Computed values

Task: estimate the DFT (PBEsol) result for MgGeN2 (P63/mmc).
Answer: heat of formation 0.07 eV atom⁻¹

Q: What does PET-OMat-S (machine-learned potential) give for Hf4PdAl (I422)?
A: The heat of formation is -0.35 eV atom⁻¹.